Computed values

rev-vdW-DF2 run on SiH2CH3 on Si-terminated tetragonal WSi2(112) with 18.5 preadsorbed W atoms per nm², 1.24 nm² surface supercell (remark: an adsorbed state may be short-lived; the layer is metastable) finished: minimum bond length from adsorbed-species silicon to surface tungsten = 2.53 Å, minimum bond length from adsorbed-species hydrogen to surface tungsten = 1.78 Å, adsorbate C–H bond length = 1.10 Å, adsorbate C–Si bond length = 1.89 Å, r_max(Si–H), adsorbate-internal bonds = 1.89 Å